C10H10AuN2Te8 (P-1, triclinic)
functional: r2SCAN+D3(BJ)
density: 4.127 g/cm³
mean distance to the nearest neighbour: 1.458 Å
lattice constant a: 8.161 Å
lattice constant b: 8.791 Å
lattice constant c: 17.17 Å
mean distance from the Te site to its first shell of neighbours: 2.102 Å

Ru3Ag2Co7 (P3m1, trigonal)
functional: PBEsol
density: 10.47 g/cm³
mean distance to the nearest neighbour: 2.484 Å
lattice constant a: 2.618 Å
lattice constant c: 24.91 Å
mean distance from the Ag site to its 12 nearest neighbours: 2.677 Å

CaWF6 (Fm-3m)
functional: r²SCAN
density: 3.738 g/cm³
lattice constant a: 8.436 Å

SnTiTe4 (P2/m, monoclinic)
functional: r2SCAN+rVV10
density: 6.137 g/cm³
mean distance to the nearest neighbour: 2.810 Å
lattice constant a: 6.513 Å
lattice constant b: 3.898 Å
lattice constant c: 7.218 Å
β of the conventional cell: 91.27 °